TASK run on substitutional La at the Si site near the interface between SiO2 and the polar faces of 4H-SiC, 3.0 Å into the amorphous SiO2 from interface 2, the C face, (000-1), of 4H-SiC against SiO2, at a site bonded to 1 C + 3 O (remark: one site in one model; includes a wider rearrangement of the stack; not converged with the cell's size; the same calculation in HSE06 missed its lab check) finished: Fermi level above the 4H-SiC VBM at which charge states +1 and -1 have equal formation energy = 1.42 eV
DFT (r2SCAN) run on C interstitial near the Al2O3/4H-SiC(0001) interface, 1.7 Å into the 4H-SiC from interface 2, the C face, (000-1), of 4H-SiC against Al2O3, bonded to 2 C at charge +2, bonded to 2 C + 1 Si at charge -2 (remark: one site in one model; includes a wider rearrangement of the stack; the defect moves or rebonds away from this site; not converged with the cell's size; the same calculation in HSE06 missed its lab check) finished: Fermi level above the 4H-SiC VBM at which charge states +2 and 0 have equal formation energy = 0.75 eV, Fermi level above the 4H-SiC VBM at which charge states 0 and -1 have equal formation energy = 1.28 eV, Fermi level above the 4H-SiC VBM at which charge states -1 and -2 have equal formation energy = 2.32 eV